Compound; Space group; Case; Theory; Remark; Energy of formation [eV]
BeZnS₂; #33; neutral Zn vacancy defect, 32-atom supercell, referenced to the pure elements; r2SCAN+D3(BJ); -; 4.80
Cd₅Hg₃S₄Se₄; #160; neutral Se interstitial, 48-atom supercell, referenced to the pure elements; r²SCAN; -; 1.13
Mo₃S₃Se₂Te; #156; neutral S vacancy defect (site 2 of 3), 36-atom supercell, referenced to the pure elements; MACE-MPA-0+D3(BJ) (machine-learned potential); -; 3.30
CaPd₄Al₆; #187; neutral Al vacancy defect (11-fold site), 33-atom supercell, referenced to the pure elements; HSE06; doubtful: it includes the strain energy of another functional's geometry; 2.08
Ba₂Sr₇; #162; neutral Sr vacancy defect (next to 6 Ba and 6 Sr), Sr-rich case, periodic cell with 27 atoms; r²SCAN; doubtful: the run may have ended in a false, metastable or unconverged electronic or spin state; 0.28
Ba₂HgAsBi; #9; neutral interstitial H, 30-atom supercell, referenced to the pure elements; HSE06; doubtful: it includes the strain energy of another functional's geometry; 0.90
Nb₂Zn₃Ga; #166; neutral Ga antisite on the Nb site, 24-atom supercell, referenced to the pure elements; r2SCAN+SOC; -; 2.03
Mg₂HgZn₂S₅; #8; neutral Mg vacancy defect (site 1 of 2), 30-atom supercell, referenced to the pure elements; N12; doubtful: it includes the strain energy of another functional's geometry; 5.36
CdHgSTe; #6; neutral Hg antisite on the Cd site (next to 2 S and 2 Te), 24-atom supercell, referenced to the pure elements; rev-vdW-DF2; doubtful: it includes the strain energy of another functional's geometry; 0.80
NbRu₃Ni₂Al₄; #38; neutral Al vacancy defect (next to 6 Al, 2 Ni and 6 Ru), 40-atom supercell, referenced to the pure elements; HSE06; doubtful: it includes the strain energy of another functional's geometry; 3.70
Ta₂PdSe₆; #12; neutral Ta vacancy defect, 27-atom supercell, referenced to the pure elements; PET-OMat-S (machine-learned potential); doubtful: it includes the strain energy of another functional's geometry; 4.85
TaW7; R-3m; neutral B interstitial, 32-atom cell, W-rich; r2SCAN+SOC; doubtful: it includes the strain energy of another functional's geometry; 2.10